| Formula | System | Theory | Remark | ²H quadrupole coupling C_Q (eQV_zz/h) [MHz] | Quadrupole asymmetry parameter η |
|---|---|---|---|---|---|
| amorphous InGaZnO4 (a-InGaZnO4) | H atom (neighbours In at 1.82 Å (which has 5 O), In at 2.16 Å (4 O); nearest O at 2.61 and 2.81 Å) at an O vacancy holding one H (charge -1; as H on metal; the missing O was bonded to 2 In and 1 Ga; nearest metals In at 1.9 Å, In at 2.5 Å, Ga at 3.1 Å, Ga at 3.7 Å and Ga at 3.8 Å) | HSE06 on r²SCAN geometries | such values missed their lab check, which had only other elements; a learned potential made the glass; it may ionize in a larger cell; metals trap two of the electrons, and in HSE06 such forms are almost never as stable as charge +1 | 0.061 | 0.13 |